Compound; System; Theory; Remark; Result
the aqueous cleavage of the Si-N bond of Si(OSiH3)3-NHSiH3 (a cluster model of silicon oxynitride) by F⁻ with NH4⁺; 3 further explicit waters, etchant at 1 mol/L, its parts already together, associative path; LC-ωPBE-D3(BJ)/SMD//B3LYP-D4; "this method missed its lab check; ωB97M-V's Si-N barriers are far below those from measured etch rates"; "Δ‡G at 25 °C (greatest increase from the reactants or any preceding local minimum) 53.1 kJ/mol; log10 of the per-bond transition state theory rate in s⁻¹ at 25 °C with 1 M preformed etchant complex 3.5"
the aqueous cleavage of the Si-N bond of SiF3-NHSiH3 (a cluster model of silicon nitride) by water; 4 further explicit waters, in pure water, associative path; ωB97M-V/SMD//B3LYP-D4; "this method missed its lab check; rough, as its top isn't a saddle; ωB97M-V's Si-N barriers are far below those from measured etch rates"; "Δ‡G at 25 °C (greatest increase from the reactants or any preceding local minimum) 23.1 kJ/mol; log₁₀(k_TST/s⁻¹) per bond (pure H₂O, 25 °C) 8.8"
the aqueous cleavage of the Si-C bond of Si(OH)3-CH3 (a cluster model of a low-k organosilicate) by OH⁻; 2 further explicit waters, etchant at 1 mol/L, associative path; PBE0-D3(BJ)/SMD//B3LYP-D4; "this method missed its lab check; B3LYP-D4 and ωB97M-V disagree, so the saddle may be misplaced"; "Δ‡G at 25 °C (greatest increase from the reactants or any preceding local minimum) 126.9 kJ/mol; base-10 logarithm of the per-bond Eyring rate in s⁻¹ at 25 °C and an etchant concentration of 1 mol L⁻¹ -9.4"
aqueous oxidation of the Si-Si bond of Si(BH3⁻)(SiH3)(OH)-SiH3 (a cluster model of silicon with boron) by H2O2; 3 further explicit waters, etchant at 1 mol/L, an alternative to the lowest path found, multistep oxidation; ωB97M-V/C-PCM//B3LYP-D4; this method missed its lab check; Δ‡G at 25 °C (greatest increase from the reactants or any preceding local minimum) 130.0 kJ/mol
aqueous In–As oxidation reaction between Br₂ and the In(OH)₂(H₂O)–AsH₂ molecular cluster model of InAs; 3 further explicit waters, etchant at 1 mol/L, an alternative to the lowest path found, multistep oxidation; r2SCAN-D4/SMD//B3LYP-D4; "this method missed its lab check; rough, as a constrained structure stands in for a saddle; the metal has fewer neighbors than in many solids, so may react far more easily than its film; the metal may hold too few waters; ωB97M-V's barriers on metals are below measured ones"; Δ‡G at 25 °C (greatest increase from the reactants or any preceding local minimum) 7.5 kJ/mol
NH₃-mediated hydrolytic Ge–Ge scission of GeH(GeH₃)(OH)-GeH₃, a cluster model for germanium, in water; 3 further explicit waters, etchant at 1 mol/L, associative path; LC-ωPBE-D3(BJ)/SMD//B3LYP-D4; "this method missed its lab check; ωB97M-V's barriers for Ge and SiGe are far above those from measured etch rates"; "Δ‡G at 25 °C (greatest increase from the reactants or any preceding local minimum) 118.1 kJ/mol; base-10 logarithm of the per-bond Eyring rate in s⁻¹ at 25 °C and an etchant concentration of 1 mol L⁻¹ -7.9"
the aqueous cleavage of the Si-N bond of SiF3-NHCH3 (a cluster model of SiCN) by H3PO4; 3 further explicit waters, etchant at 1 mol/L, an alternative to the lowest path found, associative path; LC-ωPBE-D3(BJ)/SMD//B3LYP-D4; "this method missed its lab check; rough, as a constrained structure stands in for a saddle; ωB97M-V's Si-N barriers are far below those from measured etch rates"; Δ‡G at 25 °C (greatest increase from the reactants or any preceding local minimum) 77.1 kJ/mol
F⁻ attack on a WO₂(OH)-OWO₂OH cluster representing WO₃ with W–O bond rupture in aqueous medium; 2 further explicit waters, etchant at 1 mol/L, a path on which the metal first binds the new group; r2SCAN-D4/SMD//B3LYP-D4; "this method missed its lab check; the metal has fewer neighbors than in many solids, so may react far more easily than its film; the metal may hold too few waters; ωB97M-V's barriers on metals are below measured ones; forms with a further bridge, which can be much lower, were left out"; "Δ‡G at 25 °C (greatest increase from the reactants or any preceding local minimum) 29.0 kJ/mol; base-10 logarithm of the per-bond Eyring rate in s⁻¹ at 25 °C and an etchant concentration of 1 mol L⁻¹ 7.7"
aqueous-phase hydrolysis of the Si-O linkage by water in the Si(OSiH₃)F₂-OSiH₃ cluster representing SiO₂; 1 further explicit water, in pure water, associative path; LC-ωPBE-D3(BJ)/SMD//B3LYP-D4; this method missed its lab check; "Δ‡G at 25 °C (greatest increase from the reactants or any preceding local minimum) 71.4 kJ/mol; log₁₀(k_TST/s⁻¹) per bond (pure H₂O, 25 °C) 0.3"
the aqueous cleavage of the Cd-Te bond of Cd(OH)(H2O)2-TeH (a cluster model of CdTe) by H3PO4; 3 further explicit waters, etchant at 1 mol/L, an alternative to the lowest path found, direct path with no adduct; LC-ωPBE-D3(BJ)/SMD//B3LYP-D4; "this method missed its lab check; the metal has fewer neighbors than in many solids, so may react far more easily than its film; the metal may hold too few waters; ωB97M-V's barriers on metals are below measured ones"; Δ‡G at 25 °C (greatest increase from the reactants or any preceding local minimum) 60.1 kJ/mol
aqueous-phase reaction in which HO₂⁻ oxidizes the Ge-Ge bond of the germanium model cluster GeH₂(GeH₃)-GeH₃; 6 further explicit waters, etchant at 1 mol/L, one-step oxidation; r2SCAN-D4/SMD//B3LYP-D4; "this method missed its lab check; ωB97M-V's barriers for Ge and SiGe are far above those from measured etch rates"; "Δ‡G at 25 °C (greatest increase from the reactants or any preceding local minimum) 85.3 kJ/mol; base-10 logarithm of the per-bond Eyring rate in s⁻¹ at 25 °C and an etchant concentration of 1 mol L⁻¹ -2.1"
aqueous-phase Si–N bond cleavage by H2O in the silicon nitride model cluster Si(OH)₃-NHSiH₃; 1 further explicit water, in pure water, associative path; ωB97M-V/SMD//B3LYP-D4; "this method missed its lab check; ωB97M-V's Si-N barriers are far below those from measured etch rates"; "Δ‡G at 25 °C (greatest increase from the reactants or any preceding local minimum) 98.7 kJ/mol; log₁₀(k_TST/s⁻¹) per bond (pure H₂O, 25 °C) -4.5"